First-principles data

| Crystal | Space group | Case | Method | Remark | Result |
|---|---|---|---|---|---|
| orthorhombic GaAl<sub>2</sub>Ag<sub>3</sub>Sc<sub>3</sub>Li<sub>3</sub> | Imm2 | - | HSE06 | doubtful: the gap is so narrow that the bands may be crossed or inverted | calculated VBM–CBM gap 0.1 eV |
| tetragonal Mn<sub>2</sub>ZrAs<sub>2</sub> | I4/mmm | - | HSE06 | without LO-TO splitting | top zone-centre optical mode 293 cm⁻¹ |
| orthorhombic Ti<sub>2</sub>PbO<sub>5</sub> | Pmmn | pressurized to 1.5 GPa | r2SCAN | without LO-TO splitting | top zone-centre optical mode 861 cm⁻¹ |
| tetragonal AlW<sub>2</sub>Si<sub>3</sub> | P4mm | - | SCAN | - | average DOS within approximately ±0.2 eV of the Fermi level 0.346 states/eV per atom |
| BaSr3CaO5 | Cm | - | PBEsol | - | volume per atom 17 Å³ per atom |
| rhombohedral WTa<sub>4</sub> | R-3m | -3% axial strain in the [11-20] direction | MACE-MPA-0 (machine-learned potential) | - | volume per atom 18 Å³ per atom |
| trigonal Pt<sub>2</sub>TiSSe<sub>5</sub> | P3m1 | - | GFN1-xTB (tight binding) | doubtful: it relaxed to a cell whose proportions differ from the given one's by over 8% | volume per atom 18 Å³ per atom |
| monoclinic PbThRb<sub>2</sub>S<sub>4</sub> | P2/m | - | r2SCAN | - | static relative permittivity 17 |
| tetragonal Ga<sub>4</sub>P<sub>3</sub>Sb | I-42m | - | BEEF-vdW | - | volume per atom 23 Å³ per atom |
| orthorhombic Si<sub>3</sub>Ge<sub>2</sub>Sn | Imm2 | - | LDA | - | ΔE<sub>f</sub> 0.1 eV/atom |
| monoclinic ZnMgHg<sub>4</sub>SeTe<sub>5</sub> | Cm | - | r2SCAN | doubtful: the gap is so narrow that the bands may be inverted | m<sub>h</sub>* (harmonic average over directions) 0.066 m₀ |
| cubic CdLa<sub>3</sub> | Pm-3m | - | PBEsol | doubtful | average DOS within approximately ±0.2 eV of the Fermi level 1.242 states/eV per atom; avg. Fermi velocity v<sub>F</sub> 3.224 10⁵ m/s |